DFT results

Crystal	Symmetry	System	Functional	Remark	Electron effective mass m* [m₀]
YScInN3	I4mm	-	r²SCAN+rVV10	doubtful	0.33
tetragonal Li2AgNbS4	#111	-	PBEsol	-	1.10
monoclinic MoO2Br2	#9	two-dimensional crystal, 2-layer-thick film	vdW-DF2	-	0.70
As3N5	Imm2	-	optB88-vdW	-	0.23